Computed values

Calculations on YRu<sub>4</sub>As<sub>12</sub> [Im-3] with DFT (r2SCAN) yield a reflectance at 450 nm of 48 %, a reflectance at 550 nm of 46 %, a reflectance at 633 nm of 47 % and a reflectance at 650 nm of 47 %.
Calculations on Sr<sub>3</sub>Pd<sub>3</sub>Ga<sub>8</sub> [Immm] with DFT (r2SCAN) yield a reflectance at 450 nm of 56 %, a reflectance at 550 nm of 59 %, a reflectance at 633 nm of 58 % and a reflectance at 650 nm of 59 %.
With DFT (r2SCAN), we obtain for Mo<sub>5</sub>N<sub>6</sub> [P6<sub>3</sub>/mcm] a reflectance at 450 nm of 39 %, a reflectance at 550 nm of 46 %, a reflectance at 633 nm of 53 % and a reflectance at 650 nm of 53 %.
Calculations on Hf<sub>4</sub>C<sub>2</sub>AsTe [P-6m2] with DFT (r2SCAN) yield a reflectance at 450 nm of 33 %, a reflectance at 550 nm of 46 %, a reflectance at 633 nm of 51 % and a reflectance at 650 nm of 51 %.
With DFT (r2SCAN), we obtain for Sc<sub>6</sub>Mg<sub>5</sub>Al [Cmmm] a reflectance at 450 nm of 58 %, a reflectance at 550 nm of 57 %, a reflectance at 633 nm of 58 % and a reflectance at 650 nm of 58 %.
Calculations on HfPd<sub>14</sub>Cu [P4/mmm] with DFT (r2SCAN) yield a reflectance at 450 nm of 56 %, a reflectance at 550 nm of 63 %, a reflectance at 633 nm of 68 % and a reflectance at 650 nm of 69 %.
Calculations on Ta<sub>2</sub>VSi<sub>6</sub> [C222] with DFT (r2SCAN) yield a reflectance at 450 nm of 50 %, a reflectance at 550 nm of 53 %, a reflectance at 633 nm of 49 % and a reflectance at 650 nm of 49 %.
Calculations on Ca<sub>2</sub>Pd<sub>4</sub>AuSb<sub>3</sub> [P-4m2] with DFT (r2SCAN) yield a reflectance at 450 nm of 40 %, a reflectance at 550 nm of 51 %, a reflectance at 633 nm of 58 % and a reflectance at 650 nm of 60 %.
With DFT (r2SCAN), we obtain for Y<sub>2</sub>RhSi<sub>3</sub> [P6<sub>3</sub>/mmc] a reflectance at 450 nm of 45 %, a reflectance at 550 nm of 48 %, a reflectance at 633 nm of 51 % and a reflectance at 650 nm of 51 %.
With DFT (r2SCAN), we obtain for Pd<sub>3</sub>Ag<sub>2</sub>Zn [Cmmm] a reflectance at 450 nm of 55 %, a reflectance at 550 nm of 60 %, a reflectance at 633 nm of 61 % and a reflectance at 650 nm of 61 %.
Calculations on CoRuIr2 [I4/mmm] with DFT (r2SCAN) yield a reflectance at 450 nm of 75 %, a reflectance at 550 nm of 72 %, a reflectance at 633 nm of 71 % and a reflectance at 650 nm of 71 %.
Calculations on Sr<sub>2</sub>AuP<sub>2</sub> [C2/m] with r2SCAN+rVV10 yield a reflectance at 450 nm of 37 %, a reflectance at 550 nm of 37 %, a reflectance at 633 nm of 35 % and a reflectance at 650 nm of 35 %.